Simulation summary

Compound & Symmetry & System & Method & Peak electron drift velocity at 150 K [10⁷ cm/s] & E-field to attain 90% of max. electron velocity (150 K) [kV/cm] & Electron drift velocity v_d (E = 100 kV/cm, T = 150 K) [10⁷ cm/s] & Average carrier energy for electrons at 150 K under a 100 kV/cm applied field [eV] & Average electron transit velocity for the first 50 nm traveled in a 100 kV/cm field at 150 K [10⁷ cm/s] & μ_e along the field (Monte Carlo, 150 K) [cm2/V·s] \\
\hline
BaBi2O6 & P-31m & bands: hse06, direction: fastest, kelvin: 150, field: 100, length: 50 & ensemble Monte Carlo (on r2SCAN's valleys corrected by HSE06) & 1.77 & 300 & 1.09 & 0.042 & 1.05 & 300 \\